Computed values

- zincblende SiC, Sn_{C}: r2SCAN with HSE06 band edges unpaired electrons (charge +1) 1, unpaired electrons (charge 0) 0.00